First-principles data

Cl4CsRb2Tl (space group P2/m) by DFT (r2SCAN) => mean Rb-site bond distance (CN = 6) 3.311 Å
AlGa2O6Rb3 (space group C2/m) by DFT (PBEsol) => mean Rb-site bond distance (CN = 6) 2.753 Å
BiRb2Te4Y (space group P2/m) by DFT (r2SCAN) => mean Rb-site bond distance (CN = 6) 3.664 Å